Computed values

We ran r2SCAN on a neutral carbon vacancy (V_{C}) in orthorhombic Ge5Si2C (Cmm2) (cell size N_atoms = 32) and found that its largest host-atom relaxation distance is 1.782 Å. When the (110) surface of Rb2PdCl3I (Amm2) (10.3 Å film) is calculated with PET-OMat-S (machine-learned potential), the E_surf is 0.13 J/m2. When orthorhombic CaHOF(010) (Pmn21) (slab thickness = 11.1 Å) is calculated with r²SCAN+rVV10, the EA is 1.37 eV. We ran LDA on sulfur replacing bismuth (S_{Bi}) in monoclinic Ba2ZnBi2 (C2/c) (1 out of 12) and found that its calculated highest occupied to lowest unoccupied eigenvalue gap is 0.000 eV. We ran PBEsol on cobalt replacing palladium (Co_{Pd}) (site 4 of 4) in tetragonal Pd9CuBi2 (P4/mmm) (1 out of 18) and found that its lattice parameter a is 3.992 Å, its cell parameter along the c axis is 11.80 Å, its avg. dopant–NN distance (12 neighbors) is 2.756 Å and its ΔV_atom/V_atom is -0.806 %. We ran LDA on tetragonal ZrNiSi(001) (P4/nmm) (slab thickness = 19.0 Å) (remark: doubtful: it includes the strain energy of another functional's geometry) and found that its E_surf is 1.92 J/m2. When orthorhombic CsCaBr3(100) (Cmcm) (slab thickness = 8.6 Å) is calculated with BLYP, the ionization potential (IP) is 5.30 eV. We ran PBEsol+DMFT on TlNi3O6 (C2/m) and found that its calculated bandgap energy is 0.00 eV. We ran MS0 on orthorhombic Ti2Au2Al3Ga (Fmmm) (remark: doubtful: it includes the strain energy of another functional's geometry) and found that its heat of formation is -0.62 eV atom⁻¹. We ran HSE06 on tetragonal LaTaO4(101) (I41/a) (slab thickness = 9.7 Å) and found that its EA is 0.92 eV. We ran PET-MAD-S 1.6 (machine-learned potential) on tetragonal Pd2Al (I4/mmm) and found that its heat of formation is -0.80 eV atom⁻¹. We ran PBEsol on scandium replacing zirconium (Sc_{Zr}) in cubic Zr6GaBi (Pm-3) (1 out of 24) and found that its energy of substitution is -0.07 eV. When monoclinic Na2PuCl6 (C2/m) is calculated with PBEsol, the density ρ is 3.313 g/cc, the average nearest-neighbor distance ⟨dNN⟩ is 2.605 Å, the lattice parameter a is 12.03 Å, the b-axis lattice constant is 7.237 Å, the cell parameter along the c axis is 6.716 Å and the ∠(a, c) of the conventional cell is 120.5 deg. When trigonal ordered Sn0.25Si0.25Ge0.5(10-10) (P-3m1) (slab thickness 7.1 Å, H-passivated) is calculated with SOGGA, the EA is 3.76 eV. When Mg substituting for Sr in BaSrPtZn (R3m) (1 in 7) is calculated with HSE06, the energy of substitution is 0.70 eV. We ran SCAN on C substituting for Sn in Sn3Ge5 (P-43m) (16.7% C) and found that its density of states within about 0.4 eV of the Fermi energy is 0.199 states/eV per atom.